Computed values

crystal, symmetry, case, functional, phonon thermal conductivity in the a direction inside one 100 nm grain [W/(m K)], phonon thermal conductivity in the b direction inside one 100 nm grain [W/(m K)], κ_L along c in a single 100 nm grain [W/(m K)]
Cd3PrP3, P6_3/mmc, at 300 K, r2SCAN, 2.5, 2.5, 0.76